DFT results

reaction CHC* → CH* + C* on N-terminated ε-TaN(10-11) / RPBE//rev-vdW-DF2 (remark: not checked against measurements) / reaction energy (each species adsorbed separately): -0.05 eV